Simulation summary

Formula & Space group & System & Theory & Remark & Result \\
\hline
pristine bixbyite Y$_2$O$_3$(111) surface & - & ligand transfer O* + Hacnac → O-H* + acnac* (acnac = 4-iminopent-2-en-2-olate), which hands acnac to a top Y atom (originally bonded to 5 O), simulation cell with a 1.94 nm² cross-section parallel to the surface & HSE06-D3(BJ)//r2SCAN+rVV10 & not checked against measurements; the ligand ends on another atom & activation energy from the adsorbed state 0.05 eV; relative energy of the transition state, with the separated reactants as zero -1.87 eV; E$_a$,rev 0.65 eV; overall barrier (largest rise from any state to a later one) 0.05 eV \\
formation of OOH* and H* from H$_2$O$_2$* on the Ir(111) slab with Cp preadsorbed at a surface density of 1.9 nm⁻² & - & 1.61 nm² of surface per periodic cell & optB88-vdW//rev-vdW-DF2 & not checked against measurements; an adsorbed state may be short-lived; the layer has a lower arrangement that the search missed & reaction energy relative to isolated adsorbed species, without coadsorbate interactions -0.37 eV \\
the aqueous cleavage of the Si-O bond of Si(OH)3-OH by water (helped by F⁻) & - & 3 further explicit waters, etchant at 1 mol/L, associative path & DLPNO-CCSD(T)/CBS//B3LYP-D4 plus ωB97M-V/SMD solvation & this method missed its lab check & G(reactant complex) − G(separated reactants) at 25 °C 9.7 kJ/mol; free energy of TS1 with respect to the isolated reactants at 25 °C (Si–O formation with 2 H transfers) 90.8 kJ/mol; Gibbs free energy of the first intermediate (adduct) relative to the separated reactants at 25 °C 63.6 kJ/mol; G$_{rel}$ of the 2nd TS (2 H transfers, T = 25 °C, zero at isolated reactants) 82.1 kJ/mol; second-intermediate free energy referenced to the free reactants (adduct, 25 °C) 62.7 kJ/mol; G(TS3, Si-O breaking) − ΣG(isolated reactants) at 25 °C 66.5 kJ/mol \\
SiO$_2$(0001) (α-quartz) bearing 9.7 F nm⁻² & - & etch step (*O)2SiF2 + F(g) → (*O)SiF3 + *O• (F• breaking the Si-O back bond, from the Si side), simulation cell with a 1.44 nm² cross-section parallel to the surface & HSE06-D3(BJ)//r2SCAN+rVV10 with a CCSD(T) cluster correction & this method missed its lab check on barriers; semilocal DFT tends to lower or remove radicals' barriers & activation energy from the adsorbed state 1.26 eV; relative energy of the transition state, with the separated reactants as zero 1.22 eV; E$_a$,rev 1.59 eV \\
rutile GeO$_2$ & - & substitutional Mo on the Ge site, charge 0, spin 1, about D2h symmetry, nucleus: Ge with 6 O at 1.86 to 1.92 Å, 2.92 Å from the atom with the most spin, mean of 2 alike & PBEsol on HSE06 geometries & the isotropic part lacks core polarization & a$_{iso}$(⁷³Ge) -28.3 MHz; uniaxial part (A∥ − A$_{iso}$)/2 of the Ge-73 hyperfine tensor -0.27 MHz \\
initially clean Mo(211) after adsorption of 6.2 S atoms per nm² & - & simulation cell with a 0.97 nm² cross-section parallel to the surface & r2SCAN+rVV10 & r2SCAN+rVV10's magnetism here may be an artefact & pre-modification mean Bader charge of surface Mo that becomes bonded to 1 added S -0.03 e; mean net atomic charge (Bader) after modification, surface Mo with 1 added S neighbours 0.28 e; mean Mo–Mo back-bond length before modification, for back bonds that stay intact, surface Mo bonded to 1 of the added S 2.685 Å; mean interatomic distance along intact Mo–Mo back bonds in the modified surface, for surface Mo binding 1 added S 2.697 Å \\
bare α-Al2O3(0001) & - & band of the antisymmetric Mo-F stretch of F bonded to Mo (one mode per cell) at the reacting site after the step MoF6 → MoF5* + F*, 1.4 nm² cell & PBEsol & not checked against measurements; the product may have lower forms; less sure, as it couples to atoms that were held & IR intensity per cell with the field normal to the surface 0.4 km/mol \\
Ta$_2$AlC & P6$_3$/mmc & Sn diffusion by exchange with a vacancy, replacing aluminum, with an aluminum-site vacancy as its partner & PBEsol on r2SCAN geometries & not checked against measurements; activation energies built on it missed their lab check & migration barrier within the (001) plane 0.68 eV; highest saddle-point energy for solute jumps, relative to the most stable solute–vacancy pair 0.59 eV \\
MgZnO$_2$:W (space group Pmc2₁) with W substituting 12.5% of Mg, [W_Mg] = 2.6×10²¹ cm⁻³ & - & ordered-alloy model without spin-orbit coupling, periodic arrangement of neutral dopant atoms, undoped bulk r2SCAN cell dimensions & TASK on r2SCAN geometries & not checked against measurements; the host is distorted throughout the cell & computed average majority-spin W d-level energy in the gap above the valence-band edge 2.53 eV; computed bottom of the majority-spin W d level in the gap, above the valence band edge 2.42 eV; computed majority-spin W d gap-level top, E − E$_{VBM}$ 2.70 eV; electron filling of the spin-majority W d-derived gap level 100 %; percentage of the majority-spin W d level in the gap residing on W 69 % \\
amorphous oxide with a metal composition of In:Ga:Zn = 10:1:1 & - & In atom (bonded to 6 O; 3.84 Å from the defect) at an O vacancy with one H 2.7 Å away (charge -1; as H on metal; the missing O was bonded to 3 In; the metals nearest to the vacant site are Ga at 1.6 Å, In at 2.1 Å, In at 2.1 Å, In at 2.2 Å and In at 3.9 Å) & r²SCAN & not checked against measurements; a learned potential made the glass; it may ionize in a larger cell; metals trap two of the electrons, and in HSE06 such forms are almost never as stable as charge +1; without the cell's charged background, about 0.2 eV higher per unit of positive charge; with the core hole its sign may differ & In 1s BE shift (initial state only) vs. mean In BE of the defect-free film -0.04 eV; In 1s BE shift (initial state only, same atom, defective minus pristine) -0.06 eV \\
single O atom inserted into amorphous Mo$_2$C & - & energetically most favourable site in one cell, with molybdenum neighbours 2.05, 2.06, 2.10 and 2.11 Å away, ZPVE omitted & RPBE on rescaled r2SCAN geometries & not checked against measurements; a most stable site has a host atom moved to another place, and a lower one may have been missed; a learned potential made the glass & energy change per atom on dissolving from triplet O$_2$ gas into the most stable site -1.92 eV \\
pseudomorphic Al0.25Ga0.75N on GaN(0001) & - & N vacancy with added H (charge 0; 0.9 Å into the GaN from the interface at the Ga face (0001) of GaN; nearest its centre are H at 0.0 Å, Ga at 1.7 Å and Ga at 1.7 Å) in a stack & PBEsol on HSE06 geometries & atoms' shifts narrowly missed their lab check; one small model of the interface; the alloy is an ordered stand-in & defect-induced N 1s BE shift without final-state effects (one atom 3.4 Å from the defect center, lower signed value of the 2 site types there) 0.08 eV; initial-state N 1s core-level shift (CLS) in binding energy due to the defect for a single atom at 3.4 Å from its centre (higher in value of 2 inequivalent sites there) 0.28 eV; mean initial-state Ga 2p core-level shift (CLS) in binding energy due to the defect for 2 atoms at 3.5 Å from its centre 0.05 eV \\